Computed values

## Cu1 Ga4 (No. 152)
r2SCAN+rVV10 results
enthalpy of formation: 0.01 eV per atom

## B1 Hf2 Ir6 (No. 225)
mBEEF results
enthalpy of formation: -0.89 eV per atom